{"compound": "Pb2SeTe", "space_group": "R-3m", "system": "(11-20) surface, 4.4 Å film", "method": "LDA", "valence band maximum below the vacuum level [eV]": 4.91}
{"compound": "(11-20) MgZnO2 surface", "space_group": "P3m1, No. 156", "system": "film thickness 8.2 Å", "method": "PBEsol+D3(BJ)", "valence band maximum below the vacuum level [eV]": 5.63}
{"compound": "GeBiSbTe4", "system": "2D form", "method": "PBE", "remark": "doubtful", "valence band maximum below the vacuum level [eV]": 5.18}
{"compound": "HfSn2SSe5", "space_group": "Cm, No. 8", "system": "2D form, 2 ML", "method": "r2SCAN+D3(BJ)", "valence band maximum below the vacuum level [eV]": 6.27}
{"compound": "(10-10) Li3YBi2 surface", "space_group": "P-3m1, No. 164", "system": "film thickness 8.1 Å", "method": "PBEsol", "valence band maximum below the vacuum level [eV]": 3.59}
{"compound": "(100) Ga5P2As3 surface", "space_group": "Imm2, No. 44", "system": "film thickness 5.9 Å", "method": "PBEsol+D3", "valence band maximum below the vacuum level [eV]": 5.23}
{"compound": "(11-20) TlAlPAs surface", "space_group": "P3m1, No. 156", "system": "film thickness 4.1 Å", "method": "PBEsol", "valence band maximum below the vacuum level [eV]": 5.52}
{"compound": "γ-GaSe", "space_group": "R3m", "system": "sheet, 4 layers", "method": "HSE06@PBE", "remark": "doubtful", "valence band maximum below the vacuum level [eV]": 5.60, "experiment": "GaSe (phase not stated): ionisation energy = 5.4 eV"}
{"compound": "(100) GeSiN2O surface", "space_group": "P21, No. 4", "system": "film thickness 14.4 Å", "method": "r2SCAN+rVV10", "valence band maximum below the vacuum level [eV]": 7.06}
{"compound": "(010) SiSn surface", "space_group": "Amm2, No. 38", "system": "H-terminated 6.4 Å slab", "method": "r2SCAN+D3(BJ)", "valence band maximum below the vacuum level [eV]": 4.46}
{"compound": "(100) SnSiO4 surface", "space_group": "P-421m, No. 113", "system": "film thickness 4.5 Å", "method": "PBE", "valence band maximum below the vacuum level [eV]": 7.77}
{"compound": "HgSbSeS2", "system": "2D form", "method": "HSE06@PBE", "valence band maximum below the vacuum level [eV]": 6.38}
{"compound": "(11-20) TiSnSe surface", "space_group": "P3m1, No. 156", "system": "film thickness 6.7 Å", "method": "r2SCAN", "valence band maximum below the vacuum level [eV]": 4.41}
{"compound": "(001) PbCl2-type thorium disulfide surface", "system": "film thickness 8.6 Å", "method": "HSE03", "valence band maximum below the vacuum level [eV]": 7.15}
{"compound": "(101) Ba3In2O6 surface", "space_group": "I4/mmm, No. 139", "system": "film thickness 12.3 Å", "method": "rSCAN", "valence band maximum below the vacuum level [eV]": 4.66}
{"compound": "(001) rutile hafnium oxide surface", "system": "film thickness 9.6 Å", "method": "HSE06", "valence band maximum below the vacuum level [eV]": 7.17}